DFT results

Compound & Space group & Functional & Result \\
\hline
Sr₂Ca₃Rh₂ & C2/m & r2SCAN & elastic constant (C11) 34.2 GPa; elastic constant (C12) 28.7 GPa; elastic constant (C13) 18.7 GPa; elastic constant (C22) 61.7 GPa; elastic constant (C23) 26.2 GPa; elastic constant (C33) 44.2 GPa \\
HfTa2C2 & Immm & r2SCAN & elastic constant (C11) 454 GPa; elastic constant (C12) 96.8 GPa; elastic constant (C13) 124 GPa; elastic constant (C22) 618 GPa; elastic constant (C23) 119 GPa; elastic constant (C33) 351 GPa \\
In3Ta3O6(BO3)2 & P-62m & r2SCAN & elastic constant (C11) 325 GPa; elastic constant (C12) 139 GPa; elastic constant (C13) 83.1 GPa; elastic constant (C33) 312 GPa; elastic constant (C44) 36.1 GPa \\
SrY₅S₆ & C2/m & r2SCAN & elastic constant (C11) 153 GPa; elastic constant (C12) 48.3 GPa; elastic constant (C13) 69.3 GPa; elastic constant (C22) 155 GPa; elastic constant (C23) 71.1 GPa; elastic constant (C33) 131 GPa \\
V₅W₄ & P3̄m1 & r2SCAN & elastic constant (C11) 296 GPa; elastic constant (C12) 205 GPa; elastic constant (C13) 225 GPa; elastic constant (C33) 319 GPa; elastic constant (C44) 63.7 GPa; elastic constant (C14) -25.5 GPa \\
CuV₅O₁₂ & C2 & r²SCAN+U & elastic constant (C11) 131 GPa; elastic constant (C12) 57.5 GPa; elastic constant (C13) 49.2 GPa; elastic constant (C22) 103 GPa; elastic constant (C23) 47.1 GPa; elastic constant (C33) 111 GPa \\
C₆H₅NO₇PbS & P1̄ & r²SCAN+rVV10 & elastic constant (C45) -2.4 GPa; elastic constant (C46) -1.1 GPa; elastic constant (C56) -1.7 GPa \\
Ba6Sn2NF & Fm-3m & r²SCAN+rVV10 & elastic constant (C11) 73.4 GPa; elastic constant (C12) 18.3 GPa; elastic constant (C44) 24.9 GPa \\
Y₂NiRh₃Ga₄ & P4̄m2 & r2SCAN & elastic constant (C11) 159 GPa; elastic constant (C12) 111 GPa; elastic constant (C13) 125 GPa; elastic constant (C33) 174 GPa; elastic constant (C44) 36.3 GPa; elastic constant (C66) 41.1 GPa \\
Zr₃Ni₃As₄ & I4̄3d & r2SCAN & elastic constant (C11) 260 GPa; elastic constant (C12) 94.3 GPa; elastic constant (C44) 70.3 GPa \\
Sr2Rh4InGa3 & P-4m2 & r2SCAN & elastic constant (C11) 146 GPa; elastic constant (C12) 67.0 GPa; elastic constant (C13) 86.4 GPa; elastic constant (C33) 139 GPa; elastic constant (C44) 30.4 GPa; elastic constant (C66) 36.0 GPa \\
Sb2Te & Cmcm & r²SCAN+rVV10 & elastic constant (C11) 78.7 GPa; elastic constant (C12) 58.1 GPa; elastic constant (C13) 23.5 GPa; elastic constant (C22) 68.3 GPa; elastic constant (C23) 34.2 GPa; elastic constant (C33) 133 GPa \\
LaYCu2 & Amm2 & r2SCAN & elastic constant (C44) 5.2 GPa; elastic constant (C55) 26.7 GPa; elastic constant (C66) 25.1 GPa \\
Zr₅Pd₉P₇ & Amm2 & r2SCAN & elastic constant (C44) 47.0 GPa; elastic constant (C55) 66.6 GPa; elastic constant (C66) 74.9 GPa \\
C₈H₁₈N₂S & P1̄ & r²SCAN+rVV10 & elastic constant (C11) 16.5 GPa; elastic constant (C12) 5.8 GPa; elastic constant (C13) 3.9 GPa; elastic constant (C22) 22.2 GPa; elastic constant (C23) 3.8 GPa; elastic constant (C33) 17.7 GPa \\
Au(AsF₆)F & P2₁/c & r²SCAN+rVV10 & elastic constant (C11) 29.7 GPa; elastic constant (C12) 7.8 GPa; elastic constant (C13) 17.1 GPa; elastic constant (C22) 20.6 GPa; elastic constant (C23) 5.7 GPa; elastic constant (C33) 53.8 GPa \\